C17H14O5S (P-1) by r2SCAN+rVV10 → number of electrons in occupied 3p states per S atom 1.5, occupied S 3p band center relative to the valence band maximum -7.37 eV
monoclinic Ba₃Ag₂Ga₄ (C2/m) by r²SCAN → number of electrons in occupied 4p states per Ga atom 2.7, centroid of the occupied Ga 4p PDOS (EF = 0) -1.92 eV
hexagonal Zn₂InGa₉ (P6/mmm) by r²SCAN → number of electrons in occupied 3d states per Zn atom 9.9, centroid of the occupied Zn 3d PDOS (EF = 0) -8.13 eV, number of electrons in occupied 5s states per In atom 1.4, centroid of the occupied In 5s PDOS (EF = 0) -4.09 eV, number of electrons in occupied 5p states per In atom 1.4, centroid of the occupied In 5p PDOS (EF = 0) -3.66 eV
C12H12CoN8 (P21/c) by r2SCAN+rVV10 → number of electrons in occupied 1s states per H atom 0.6, occupied H 1s band center relative to the valence band maximum -7.08 eV
orthorhombic Tl₂GaBr₃ (Immm) by r2SCAN+rVV10 → number of electrons in occupied 4p states per Br atom 5.3, occupied Br 4p band center relative to the valence band maximum -2.46 eV
cubic La₃MgO (Pm3̄m) by r2SCAN+rVV10 → number of electrons in occupied 5d states per La atom 2.2, centroid of the occupied La 5d PDOS (EF = 0) -1.18 eV, number of electrons in occupied 4f states per La atom 0.1, centroid of the occupied La 4f PDOS (EF = 0) -2.04 eV, number of electrons in occupied 2p states per O atom 4.7, centroid of the occupied O 2p PDOS (EF = 0) -5.20 eV
triclinic C₇H₅N₃O₂ (P1̄) by r2SCAN+rVV10 → number of electrons in occupied 2p states per N atom 3.0, occupied N 2p band center relative to the valence band maximum -5.78 eV
Na4ScIn3S8 (R-3m) by r²SCAN → number of electrons in occupied 3d states per Sc atom 1.5, number of electrons in occupied 5s states per In atom 0.9, occupied In 5s band center relative to the valence band maximum -5.54 eV, number of electrons in occupied 5p states per In atom 1.6, number of electrons in occupied 3p states per S atom 4.9, occupied S 3p band center relative to the valence band maximum -1.60 eV